Simulation summary

With r²SCAN, we obtain for La₂AsTe [#160] a D(E) averaged from about 0.4 eV below to about 0.4 eV above EF of 0.509 states/eV per atom.

With HSE06, we obtain for a cobalt atom occupying a copper lattice site in Ta₄CuGa [#97] (1 in every 4 substituted) a D(E) averaged from about 0.4 eV below to about 0.4 eV above EF of 0.535 states/eV per atom.

Calculations on a gold atom occupying a palladium lattice site in A15 V₃Pd (1 in every 8 substituted) with r2SCAN+SOC yield a D(E) averaged from about 0.4 eV below to about 0.4 eV above EF of 1.274 states/eV per atom.

With r²SCAN, we obtain for a neutral Ni vacancy in CeNiSb2 [P4/nmm] (32-atom cell) a D(E) averaged from about 0.4 eV below to about 0.4 eV above EF of 1.865 states/eV per atom.

With rVV10, we obtain for Y substituting for Pu in PuIr2 [Fd-3m] (1 in 8) a D(E) averaged from about 0.4 eV below to about 0.4 eV above EF of 2.073 states/eV per atom, a spin polarization near the Fermi level of 70.71 %, a total spin moment ms of the cell of 33.78 μ_B and a max. atomic spin moment ms of 4.895 μ_B.

With r2SCAN+D3(BJ), we obtain for 9R-barium ruthenate a D(E) averaged from about 0.4 eV below to about 0.4 eV above EF of 0.584 states/eV per atom.

Calculations on PdCu₂Zn₃ [#123] with optB88-vdW yield a D(E) averaged from about 0.4 eV below to about 0.4 eV above EF of 0.297 states/eV per atom.

Calculations on La₂PdCu₃As₄ [#115] with HSE06 yield a D(E) averaged from about 0.4 eV below to about 0.4 eV above EF of 0.182 states/eV per atom.